SrCd5O6 in C2/m by r²SCAN (remark: doubtful) → directional harmonic mean hole mass ⟨1/mh*⟩⁻¹ 0.966 m_e
Zr2Ti3Ir in R-3m by SCAN+rVV10 → formation energy -0.56 eV per atom
Ni2In3 in P-3m1, +2% biaxial strain in the (11-20) plane, other dimensions held by MS0 → mean density of states in a window of roughly ±0.2 eV centred on EF 0.325 states/eV per atom
CuAg3In in Cm by r²SCAN → mean nearest-neighbour (NN) distance of silver for a coordination number of 12 2.892 angstrom, mean nearest-neighbour (NN) distance of copper for a coordination number of 12 2.875 angstrom